tetragonal LaP2Rh2 (space group P4/nmm), r2SCAN-relaxed structure / r2SCAN with spin–orbit coupling + Boltzmann transport with a constant mean free path (remark: the same calculation in r2SCAN missed its lab check; so anisotropic that a polycrystal's value can lie far from the mean) / apparent carrier density from the size of the mean Hall coefficient at 295 K 1.21 ×10²² cm⁻³ / Hall mobility at 295 K per nm of mean free path 2.65 cm²/(V s)
tetragonal As2CaPd2 (space group I4/mmm), r2SCAN-relaxed structure / LAK + Boltzmann transport with a constant mean free path (remark: the same calculation in r2SCAN missed its lab check) / apparent carrier density from the size of the mean Hall coefficient at 295 K 17.5 ×10²² cm⁻³ / Hall mobility at 295 K per nm of mean free path 0.248 cm²/(V s)